DFT results

With r²SCAN, we obtain for SrCeN2 in R-3m a ρ of 6.19 g cm⁻³, an E_compound − E_competing phases of -115 meV/atom and a cohesive energy (E_coh) of 5.24 eV atom⁻¹.

With r²SCAN, we obtain for YPaRh2 in Fm-3m a ρ of 10.80 g cm⁻³, an E_compound − E_competing phases of 251 meV/atom, a cohesive energy (E_coh) of 6.01 eV atom⁻¹ and a Fermi-level density of states of 1.30 per eV per atom.

With r²SCAN, we obtain for Pt5ZnAl2 in Pbam a ρ of 15.72 g cm⁻³, an E_compound − E_competing phases of 12 meV/atom, a cohesive energy (E_coh) of 5.44 eV atom⁻¹ and a Fermi-level density of states of 0.20 per eV per atom.

With GGA-PBEsol, we obtain for fluorite-type cobalt disilicide in Fm-3m a ρ of 5.10 g cm⁻³, an E_compound − E_competing phases of -93 meV/atom and a Fermi-level density of states of 0.33 per eV per atom. Experiment gives it a density of 4.95 g/cm³ (cubic).

With r²SCAN, we obtain for CuZn2AlO4 in Fmm2 (no spin) a ρ of 5.20 g cm⁻³ and a cohesive energy (E_coh) of 4.58 eV atom⁻¹.

With r²SCAN, we obtain for NaAg11V12F72 in C2/m a ρ of 3.79 g cm⁻³, an E_compound − E_competing phases of 9 meV/atom and a cohesive energy (E_coh) of 4.17 eV atom⁻¹.

Calculations on PSBr in P21/c with r²SCAN+rVV10 yield a ρ of 3.03 g cm⁻³, an E_compound − E_competing phases of 17 meV/atom and a cohesive energy (E_coh) of 2.98 eV atom⁻¹.

Calculations on PdGaSn in F-43m with r²SCAN+rVV10 yield a ρ of 8.28 g cm⁻³, an E_compound − E_competing phases of 47 meV/atom, a cohesive energy (E_coh) of 4.02 eV atom⁻¹ and a Fermi-level density of states of 0.31 per eV per atom.

With r²SCANh, we obtain for Sn2Te3 in R-3m a ρ of 6.32 g cm⁻³ and an E_compound − E_competing phases of 1 meV/atom.

With rev-vdW-DF2, we obtain for Ta3SI3Br4 in P3m1 a ρ of 6.98 g cm⁻³ and an E_compound − E_competing phases of 10 meV/atom.

Calculations on wurtsalt ZnZrN2 in P3m1 with r²SCAN yield a ρ of 6.23 g cm⁻³, an E_compound − E_competing phases of -57 meV/atom and a cohesive energy (E_coh) of 5.30 eV atom⁻¹.

With r²SCAN, we obtain for Ga2Al3O8 in C2/m a ρ of 4.57 g cm⁻³, an E_compound − E_competing phases of 93 meV/atom, a cohesive energy (E_coh) of 5.62 eV atom⁻¹ and a Fermi-level density of states of 0.25 per eV per atom.

Calculations on Tl2SnCl6 in Fm-3m with r²SCAN+rVV10 yield a ρ of 5.11 g cm⁻³, an E_compound − E_competing phases of -81 meV/atom and a cohesive energy (E_coh) of 3.09 eV atom⁻¹.

Calculations on Mg8V5O16 in C2/m with r²SCAN+U yield a ρ of 4.03 g cm⁻³ and an E_compound − E_competing phases of 104 meV/atom.

Calculations on NiPd2 in I4/mmm with r²SCAN yield a ρ of 11.03 g cm⁻³, an E_compound − E_competing phases of 4 meV/atom, a cohesive energy (E_coh) of 4.30 eV atom⁻¹ and a Fermi-level density of states of 0.84 per eV per atom.

With r²SCAN+rVV10, we obtain for Th2Co2In in Cmmm a ρ of 10.96 g cm⁻³, an E_compound − E_competing phases of -13 meV/atom, a cohesive energy (E_coh) of 5.35 eV atom⁻¹ and a Fermi-level density of states of 0.52 per eV per atom.

With r²SCAN, we obtain for CuGePS in R3m a ρ of 4.42 g cm⁻³, an E_compound − E_competing phases of -13 meV/atom and a cohesive energy (E_coh) of 3.82 eV atom⁻¹.

Calculations on CrVO4-type thallium(III) phosphate with r²SCAN+rVV10 yield a ρ of 6.44 g cm⁻³, an E_compound − E_competing phases of -32 meV/atom and a cohesive energy (E_coh) of 4.67 eV atom⁻¹.

With r²SCAN+rVV10, we obtain for Ba12PtAu6 in R-3 a ρ of 6.26 g cm⁻³, an E_compound − E_competing phases of 35 meV/atom, a cohesive energy (E_coh) of 3.51 eV atom⁻¹ and a Fermi-level density of states of 0.78 per eV per atom.

Calculations on AgSbP2Te6 in R-3 with r²SCAN+rVV10 yield a ρ of 5.74 g cm⁻³, an E_compound − E_competing phases of 82 meV/atom and a cohesive energy (E_coh) of 2.78 eV atom⁻¹.

With r²SCAN, we obtain for YFe10Si2 in Immm a ρ of 6.94 g cm⁻³, an E_compound − E_competing phases of 38 meV/atom, a cohesive energy (E_coh) of 4.81 eV atom⁻¹ and a Fermi-level density of states of 0.59 per eV per atom.

With r²SCAN, we obtain for Mn7Fe in Im-3m a ρ of 6.67 g cm⁻³, an E_compound − E_competing phases of 53 meV/atom, a cohesive energy (E_coh) of 3.36 eV atom⁻¹ and a Fermi-level density of states of 0.94 per eV per atom.

Calculations on GdCuGe in P63/mmc with r²SCAN yield a ρ of 8.29 g cm⁻³, an E_compound − E_competing phases of -64 meV/atom, a cohesive energy (E_coh) of 4.65 eV atom⁻¹ and a Fermi-level density of states of 0.29 per eV per atom.

Calculations on A15 triniobium tin in Pm-3n with r²SCAN yield a ρ of 8.84 g cm⁻³, an E_compound − E_competing phases of -69 meV/atom, a cohesive energy (E_coh) of 5.83 eV atom⁻¹ and a Fermi-level density of states of 1.38 per eV per atom. In the lab, it shows a density of 8.95 g/cm³ (Cr3Si type).